crystal & system & method & only stable charge state [e] \\
\hline
zinc-blende ZnS & Se_S defect & r2SCAN with HSE06 band edges & 0.00 \\